First-principles data

β-Si3N4(0001) with 6.0 OH and 6.0 NH per nm², ordered monolayer of the silanetriol C11H26O4Si (O-H* + R-Si(OH)3 → O-Si(OH)2R* + H2O, R = 11-hydroxyundecyl), 4 molecules per nm², 2 per cell | BEEF-vdW on rev-vdW-DF2 geometries (remark: not checked against measurements; the silanes aren't cross-linked) | energy of reaction per attached molecule starting from the unfunctionalised substrate and the gas (negative if downhill) -0.89 eV
clean Al(110), recoil ejection of Al from the surface, outward impulse perpendicular to the surface on the uppermost Al atom with 7 Al–Al bonds to the slab, recoil energy 4.102 eV, 0 K cell of area 0.90 nm², single simulation | r2SCAN molecular dynamics | kinetic energy of Al along the surface normal at t = 92.94 fs 0.73 eV | kinetic energy of Al along the surface normal at t = 116.28 fs 0.52 eV
gaseous GaF2⁺, singlet, cation of: gallium difluoride | ωB97X-D3(BJ) | central atom–ligand distance d(Ga–F) 1.665 Å | F–Ga–F valence angle 180 deg
gas-phase reaction GaH2(SMe) → GaH + MeSH | transition-state theory on ωB97M(2)//PBE0-D3(BJ) (remark: not checked against measurements) | common logarithm of the unimolecular rate coefficient in the high-pressure limit (s⁻¹), 200 °C -12.6 | common logarithm of the unimolecular rate coefficient in the high-pressure limit (s⁻¹), 300 °C -8.0 | common logarithm of the unimolecular rate coefficient in the high-pressure limit (s⁻¹), 400 °C -4.8
monoclinic ordered Hf$_{0.5}$Zr$_{0.5}$O$_{2}$ (space group Pc), Ga on the Hf site (Ga$_{Hf}$), spin-polarized, total moment 1 μB at charge state -2 and 0 μB at charge state -3 | HISS (remark: one charge is never the lowest (negative U); the same atoms are lower as another defect; such values missed their lab check) | reorganisation energy λ for q = -2, starting at the q = -3 equilibrium geometry 1.59 eV | Huang-Rhys parameter for charge state -2, from the relaxed geometry of charge state -3 35 | effective phonon energy at charge -2, -2/-3 configuration coordinate 41 meV | reorganisation energy λ for q = -3, starting at the q = -2 equilibrium geometry 1.16 eV | Huang-Rhys parameter for charge state -3, from the relaxed geometry of charge state -2 33 | effective phonon energy at charge -3, -2/-3 configuration coordinate 29 meV
amorphous oxide with a metal composition of In:Ga:Zn = 4:2:3, O atom (neighbours Zn at 1.95 Å (which has 4 O), Zn at 2.04 Å (4 O), In at 2.13 Å (6 O), In at 2.32 Å (6 O)), no defects, quench #5 | r2SCAN ΔSCF (remark: not checked against measurements; a learned potential made the glass) | O 1s BE shift vs. mean O BE of the defect-free film -0.24 eV
amorphous oxide with a metal composition of In:Ga:Zn = 2:2:1, In atom (bonded to 6 O; to 5 O without the defect; 3.31 Å from the defect) at interstitial H (charge -1; as H on metal; nearest metals In at 1.8 Å, In at 2.0 Å, Ga at 2.8 Å, In at 3.1 Å and Zn at 3.2 Å) | r²SCAN (remark: such values missed their lab check, which had only other elements; a learned potential made the glass; usually not the lowest form at this charge) | nuclear quadrupole interaction constant C_Q(¹¹⁵In) -263 MHz | asymmetry η$_{Q}$ of the quadrupole coupling tensor 0.49
process NiCl(NH$_{2}$)(g) + e⁻ → Ni(NH$_{2}$)(g) + Cl⁺(g) + 2e⁻ | PBE0-D3(BJ)//ωB97X-D3(BJ) (remark: not checked against measurements) | thermochemical threshold E$_{th}$(0 K) 17.26 eV
bare (010) surface of NiSi (space group Pnma, b < a and b < c), Cl atom (bonded to Si, and to Ni of the surface; one of 2 alike) of intact adsorbed SiCl4, adsorption density 0.89 nm⁻² | r2SCAN ΔSCF on r2SCAN+rVV10 geometries (remark: not checked against measurements; the thin slab distorts; the surface is metastable, as it has a lower form; at best metastable, as a reacted form is lower) | Cl 2p3/2 XPS chemical shift referenced to Cl bonded to Si in the free SiCl$_{4}$ molecule after addition of the adsorbate-free surface's work function -3.55 eV | initial-state contribution to the chlorine 2p3/2 chemical shift from chlorine bonded to silicon in SiCl$_{4}$ vapour, corrected by adding the adsorbate-free substrate's work function -0.62 eV | Cl 2p3/2 core-level shift minus its initial-state part, both relative to Cl bonded to Si in gas-phase SiCl$_{4}$ and with the adsorbate-free surface work function added -2.93 eV
the aqueous cleavage of the Si-O bond of Si(OH)3-OAl(OH)2(H2O) (a cluster model of a silicate of Al) by HF with H3O⁺, 3 further explicit waters, etchant at 1 mol/L, its parts already together, associative path | LC-ωPBE-D3(BJ)/SMD//B3LYP-D4 (remark: this method missed its lab check; includes the metal's uptake of water; the metal may hold too few waters; forms with a further bridge, which can be much lower, were left out) | ΔG(separated reactants → product complex) at 25 °C -25.8 kJ mol⁻¹
an isolated pair of neutral Sc and Ru atoms, lowest electronic state found, relative to the separate atoms | scalar-relativistic Hartree-Fock (remark: not checked against measurements) | interaction energy ΔE$_{int}$ at 0.6 Å 914.6 eV | interaction energy ΔE$_{int}$ at 0.7 Å 532.4 eV | interaction energy ΔE$_{int}$ at 0.8 Å 305.2 eV | interaction energy ΔE$_{int}$ at 0.9 Å 178.9 eV | interaction energy ΔE$_{int}$ at 1 Å 107.7 eV | interaction energy ΔE$_{int}$ at 1.1 Å 65.93 eV
gaseous Re(NMe2), name: (dimethylamido)rhenium | ωB97M-V without VV10//ωB97X-D3(BJ) (remark: not checked against measurements) | mean static electronic polarizability volume α′ 14.9 Å^3